First-principles data

Task: estimate the r²SCAN result for RbAg3Se2 in #164.
Answer: D_calc 5.001 g/cm3, ⟨d_NN⟩ 2.696 Å, unit cell dimension a 5.849 Å, cell parameter along the c axis 6.355 Å and average Rb-site bond length (6 nearest neighbors) 3.625 Å

Task: estimate the r²SCAN result for LaGaAl in Amm2.
Answer: D_calc 5.281 g/cm3, ⟨d_NN⟩ 2.803 Å, unit cell dimension a 4.506 Å, lattice constant b 4.355 Å, cell parameter along the c axis 7.551 Å and average Ga-site bond length (4 nearest neighbors) 2.731 Å

Task: estimate the r²SCAN result for LaLuP2 in R-3m.
Answer: D_calc 6.400 g/cm3, ⟨d_NN⟩ 2.863 Å, unit cell dimension a 4.103 Å, cell parameter along the c axis 20.06 Å and average Lu-site bond length (6 nearest neighbors) 2.824 Å

Q: What does r²SCAN give for Ba2SrCaO8 in #71?
A: The D_calc is 4.902 g/cm3, the ⟨d_NN⟩ is 1.860 Å, the unit cell dimension a is 5.152 Å, the lattice constant b is 6.755 Å, the cell parameter along the c axis is 10.32 Å and the average distance from Sr to its 10 nearest neighbors is 2.743 Å.

Task: estimate the r²SCAN result for Ba3SnS4 in Pmm2 (at 4 GPa).
Answer: D_calc 4.896 g/cm3, ⟨d_NN⟩ 2.873 Å, min. Sn–1NN distance 2.584 Å, d_max from Sn to its first coordination shell 2.738 Å and dilatation ΔV/V -11.02 %

Task: estimate the HSE06 result for CsAgCdO2 in #12.
Answer: D_calc 6.067 g/cm3, ⟨d_NN⟩ 2.248 Å, unit cell dimension a 13.92 Å, lattice constant b 3.808 Å, cell parameter along the c axis 9.504 Å and angle β between the conventional lattice vectors a and c 123.1 °

Task: estimate the r2SCAN+D3(BJ) result for HfSnSe2Te2 in P-3m1.
Answer: D_calc 6.932 g/cm3, ⟨d_NN⟩ 2.800 Å, unit cell dimension a 3.892 Å, cell parameter along the c axis 12.97 Å and average Sn-site bond length (6 nearest neighbors) 2.733 Å

Q: What does r²SCAN give for γ-iron disilicide ((001) biaxial strain, ε = +3.6%)?
A: The D_calc is 4.754 g/cm3, the ⟨d_NN⟩ is 2.337 Å, the min. Si–1NN distance is 2.337 Å, the d_max from Si to its first coordination shell is 2.337 Å and the ε_⊥ (normal to the (001) plane) is -4.423 %.
Experimentally, unstrained FeSi2 (Cmce) has a density of 4.93 g/cm³ (298 K, pycnometric).

Task: estimate the r²SCAN result for CuNiZn2 in #123.
Answer: D_calc 8.761 g/cm3, ⟨d_NN⟩ 2.523 Å, unit cell dimension a 3.799 Å, cell parameter along the c axis 3.322 Å and average Cu-site bond length (8 nearest neighbors) 2.523 Å

Q: What does r²SCAN give for La2AuNi2 in Immm?
A: The D_calc is 9.405 g/cm3, the ⟨d_NN⟩ is 2.694 Å, the unit cell dimension a is 4.427 Å, the cell parameter along the c axis is 8.247 Å and the average Au-site bond length (4 nearest neighbors) is 2.756 Å.

Task: estimate the r²SCAN result for lithium hexafluorostannate in #162.
Answer: D_calc 4.281 g/cm3, ⟨d_NN⟩ 1.985 Å, unit cell dimension a 4.924 Å, cell parameter along the c axis 4.554 Å and average Li-site bond length (6 nearest neighbors) 2.002 Å
In the lab, it shows a = 4.95, c = 4.56 Å (α, Li2ZrF6 type, low-temperature phase).

Q: What does r²SCAN give for ReMn2Ga in #225 (remark: doubtful: the cells may be in different spin or electronic states, so their differences needn't come from the stated change)?
A: The D_calc is 12.43 g/cm3, the ⟨d_NN⟩ is 2.513 Å, the unit cell dimension a is 5.804 Å and the average Re-site bond length (8 nearest neighbors) is 2.513 Å.

Task: estimate the PBEsol result for Sr2Bi3 in Immm.
Answer: D_calc 7.744 g/cm3, ⟨d_NN⟩ 3.333 Å, unit cell dimension a 4.552 Å, lattice constant b 7.929 Å, cell parameter along the c axis 9.532 Å and average Sr-site bond length (8 nearest neighbors) 3.508 Å

Q: What does r2SCAN+D3(BJ) give for In2Ga2TeSe5 in #8?
A: The D_calc is 5.531 g/cm3, the ⟨d_NN⟩ is 2.480 Å, the unit cell dimension a is 20.56 Å, the lattice constant b is 4.008 Å, the cell parameter along the c axis is 6.496 Å and the angle β between the conventional lattice vectors a and c is 90.35 °.

Q: What does r²SCAN give for Tl2H2IBr3 in #42?
A: The D_calc is 5.413 g/cm3, the ⟨d_NN⟩ is 2.160 Å, the unit cell dimension a is 8.139 Å, the lattice constant b is 10.85 Å, the cell parameter along the c axis is 10.80 Å and the mean nearest-neighbour (NN) separation for bromine is 1.668 Å.

Q: What does r²SCAN give for LiGeP in #160?
A: The D_calc is 2.651 g/cm3, the ⟨d_NN⟩ is 2.382 Å, the unit cell dimension a is 3.625 Å, the cell parameter along the c axis is 18.25 Å and the average Li-site bond length (2 nearest neighbors) is 2.482 Å.